Cu$_{3}$Ir [Pm$\bar{3}$m, cubic] / WC (remark: doubtful) / electronic DOS in a window of about ±0.2 eV centered on the Fermi energy: 0.737 states/eV per atom
Pt$_{2}$YLaB$_{2}$N$_{2}$ [P4mm, tetragonal] / GGA-PBEsol / electronic DOS in a window of about ±0.2 eV centered on the Fermi energy: 0.277 states/eV per atom / G$_{VRH}$: 98.29 GPa / isotropic Young's modulus in the Voigt–Reuss–Hill (VRH) scheme: 252.5 GPa / c$_{11}$: 282.7 GPa / c$_{12}$: 169.1 GPa / c$_{13}$: 113.1 GPa